{"formula": "the reaction ScBr3* → ScBr2* + Br* on Al/Sc-terminated Al3Sc(111) precovered with 8.6 CH3 per nm²", "case": "1.16 nm² cell", "xc": "harmonic transition-state theory on r2SCAN+rVV10//rev-vdW-DF2", "remark": "the same calculation in rev-vdW-DF2 missed its lab check on clean surfaces' barriers; the layer rearranges into a higher form than its reference, and a lower one may exist; the barrier may be too high, as the path starts above the reactants' lowest state; the saddle has no imaginary mode on a rigid slab; may be too fast, as any rise to the separated fragments isn't counted", "log10 of the forward rate constant in s⁻¹ (200 °C)": -7.1, "log10 of the forward rate constant in s⁻¹ (300 °C)": -3.8, "log10 of the forward rate constant in s⁻¹ (400 °C)": -1.5}
{"formula": "bare tetragonal SrTiO3(001), SrO-ended", "case": "ordered monolayer of the carboxylic acid C9H18O2 (R-COOH → RCOO* + H*, R = octyl, H* on a surface anion), 4.95 molecules per nm², 3 per cell", "xc": "BEEF-vdW on rev-vdW-DF2 geometries", "remark": "not checked against measurements", "reaction energy per molecule (from the uncoated surface and the gas, negative if favourable) [eV]": -2.24}
{"formula": "rock-salt ZnO co-doped with 8.33 at.% Na and 8.33 at.% In (cation basis)", "case": "no applied stress, one SQS realization with cell contents Zn40Na4In4O48", "xc": "r2SCAN+rVV10", "effective coordination number of O": 5.8, "mean bond length of O [Å]": 2.144}
{"formula": "B on Si's site near the interface of pseudomorphic Si0.75Ge0.25 on Si(001)", "case": "distance from interface 1 into the Si: 3.4 Å", "xc": "r2SCAN meta-GGA", "remark": "one site in one model; shallow levels aren't counted", "stable charge across the gap of Si0.75Ge0.25 [e]": -1}
{"formula": "hydroxylated HfO2(-111) (monoclinic) with 2.3 terminal OH, 2.3 bridging OH and 2.3 H2O per square nanometre", "case": "reaction O-H* + GaMe3 → O-GaMe2* + CH4 (first ligand exchange), 1.31 nm² supercell", "xc": "transition-state theory on ωB97M-V//r2SCAN+rVV10", "remark": "r2SCAN+rVV10 missed its lab check on barriers", "log10 of the rate of crossing the barrier in s⁻¹ (from the gas at 1 Torr, per free site, 200 °C)": 2.5, "log10 of the rate of crossing the barrier in s⁻¹ (from the gas at 1 Torr, per free site, 300 °C)": 2.1, "log10 of the rate of crossing the barrier in s⁻¹ (from the gas at 1 Torr, per free site, 400 °C)": 1.8}
{"formula": "silicon-rich hydrogenated amorphous silicon nitride (SiN:H) with 13% H (modelled as Si52N56H16)", "case": "reaction Si-N + HBr → Si-Br + H-N of one molecule with one Si-N bond, at one 1.82 Å bond picked as typical, with the attacked Si bonded to 3 N and 1 Si, and the leaving N to 3 Si at angles of 104° and 113° to the bond, in the product", "xc": "r2SCAN+rVV10", "remark": "the glass is a bond-switching model; the molecule falls apart with no barrier; the attacked bond doesn't fully break", "Bader charge of the attacked Si [e]": 2.34, "Bader charge of the leaving N [e]": -1.99, "Bader charge of the molecule's Br [e]": -0.66, "Bader charge of the transferred H [e]": 0.43}
{"formula": "reaction Mo(CH2CHCH2)Cp(CO)2* → MoCp(CO)2* + CH2CHCH2* on Mo(110) precovered with 9.1 CO per nm²", "case": "supercell area of 1.75 nm²", "xc": "RPBE//rev-vdW-DF2", "remark": "the barrier may be far too high, as the path may not begin at the reactant's lowest pose; the reactant is unbound in this method, so this means little", "activation barrier from the adsorbed reactant [eV]": 1.04}
{"formula": "a Si dangling bond (backed by two Si and one Ge) near the interface of HfO2/SiO2 on Si0.5Ge0.5(001) strained to Si", "case": "0.6 Å into the Si0.5Ge0.5 from interface 4, the lower (001) face of Si0.5Ge0.5 against SiO2, total charge +1, reaction: Si-H + H on an anion → bare Si + H2", "xc": "r2SCAN meta-GGA", "remark": "one path at one site in one model; the reactants have a lower arrangement; only H's modes are counted; the same calculation in HSE06 missed its lab check", "zero-point correction to the forward barrier (with hydrogen) [eV]": -0.142, "zero-point correction to the forward barrier (with deuterium) [eV]": -0.101, "zero-point correction to the reverse barrier (with hydrogen) [eV]": 0.013, "zero-point correction to the reverse barrier (with deuterium) [eV]": 0.009, "zero-point correction to the reaction energy (with hydrogen) [eV]": -0.156, "zero-point correction to the reaction energy (with deuterium) [eV]": -0.110}
{"formula": "V–O bond cleavage in VO(OH)2-OVO(OH)2 (a cluster model of V2O5) by HF together with H3O⁺ in aqueous solution", "case": "1 M pre-complexed etchant, +3 explicit H2O, new metal-ligand bond forms first", "xc": "r2SCAN-D4/SMD//B3LYP-D4", "remark": "this method missed its lab check; no saddle was found, so a constrained structure stands in for it; a structure keeps a stray imaginary mode; includes the metal's uptake of water; the metal may hold too few waters; forms with a further bridge, which can be much lower, were left out", "Gibbs energy of the second transition state relative to the separated reactants (V-O breaks, 25 °C) [kJ/mol]": 48.6}
{"formula": "interstitial O in a TiN(001)/m-HfO2(010)/TiN(001) stack with an excess of 7.5 O per nm²", "case": "sheet concentration of 9.4×10¹³ cm⁻² in monoclinic-phase HfO2, located 5.5 Å from the electrode's outer atomic plane at interface 1", "xc": "HSE06 hybrid DFT", "remark": "one site in one model", "charge state at the electrode's Fermi level [e]": -2, "number of Bader electrons that the electrode gains from the defect": -0.76, "length of the O atom's shortest bond, to Hf [Å]": 2.030, "Bader charge of the O atom [e]": -1.34}
{"formula": "amorphous In-Ga-Zn oxide (In:Ga:Zn = 1:3:6)", "case": "Zn atom (bonded to 4 O; 3.10 Å from the defect) at interstitial H (charge -1; as H on metal; nearest metals Zn at 1.7 Å, Zn at 1.7 Å, Ga at 2.9 Å, Zn at 3.1 Å and Ga at 3.4 Å)", "xc": "r2SCAN meta-GGA", "remark": "not checked against measurements; a learned potential made the glass; usually not the lowest form at this charge; without the cell's charged background, about 0.2 eV higher per unit of positive charge; with the core hole its sign may differ", "initial-state Zn 1s binding-energy shift (relative to its element's mean in the defect-free film) [eV]": -0.35, "initial-state Zn 1s binding-energy shift (relative to the same atom without the defect) [eV]": -0.12}
{"formula": "chlorinated α-Al2O3(0001) (terminal Cl: 5.1 per nm², bridging OH: 5.1 per nm²)", "case": "reaction O-H* + ZnEt2 → O-ZnEt* + C2H6 (first ligand exchange), 1.37 nm² supercell", "xc": "rev-vdW-DF2//r2SCAN+rVV10", "remark": "r2SCAN+rVV10 missed its lab check on barriers; a lower path may exist", "activation barrier (from the adsorbed state) [eV]": 0.73, "transition-state energy (relative to the separated reactants) [eV]": 0.48, "reverse barrier (from an intermediate) [eV]": 2.40, "overall barrier (largest rise from any state to a later one, desorption included) [eV]": 0.73}
{"formula": "zircon-type HfSiO4", "case": "copper dopant on a hafnium site, charge -1, spin 1, about C2v symmetry, nucleus: Si with 4 O at 1.63 Å, 3.39 Å from the atom with the most spin, mean of 2 alike", "xc": "PBEsol on HSE06 geometries", "remark": "the isotropic part lacks core polarization", "isotropic ²⁹Si hyperfine coupling a [MHz]": -2.42, "axial ²⁹Si hyperfine coupling b (A∥ = a + 2b) [MHz]": -0.89}
{"formula": "alpha-quartz SiO2", "sg": "P3221", "case": "C on O's site next to interstitial Li, net spin 2 μB at charge +1 and 1 μB at charge 0, in a metastable form at charge 0", "xc": "DD-r2SCAN", "remark": "the pair isn't bound at some charges", "mass-weighted displacement ΔQ between the charge states (+1/0) [amu^½ Å]": 1.80, "largest displacement of an atom between the charge states (+1/0) [Å]": 0.21}
{"formula": "a-In–Ga–Zn–O with cation ratio In:Ga:Zn = 5:1:3", "case": "O atom (bonded to 2 In and 2 Zn at 1.93 to 2.28 Å), pristine, quenched model 5", "xc": "LAK on r2SCAN geometries", "remark": "such values missed their lab check; a learned potential made the glass", "quadrupole coupling C_Q of ¹⁷O [MHz]": 3.96}
{"formula": "amorphous Ga-Zn oxide (Ga:Zn = 1:1)", "case": "Ga atom (bonded to 4 O at 1.81 to 1.89 Å) (the higher in coupling of 2 such), defect-free, quenched sample 5", "xc": "LAK on r2SCAN geometries", "remark": "such values missed their lab check; a learned potential made the glass", "quadrupole coupling C_Q of ⁷¹Ga [MHz]": 11.2}